{"formula": "amorphous InGaZnO4 (cooled at 3 K/ps)", "case": "hydroxyl's O at an O vacancy holding two H (charge +2)", "xc": "LAK on r2SCAN geometries", "remark": "such values missed their lab check; a learned potential made the glass; some sites include a lasting rearrangement of the glass", "average absolute ¹⁷O quadrupole coupling constant C_Q for 7 sites [MHz]": 5.74, "minimum magnitude of the ¹⁷O quadrupolar coupling constant C_Q over 7 sites [MHz]": 4.30, "upper end of the range of ¹⁷O C_Q magnitudes across 7 sites [MHz]": 7.09, "¹⁷O C_Q magnitude std. dev. (1σ, 7 sites) [MHz]": 0.85}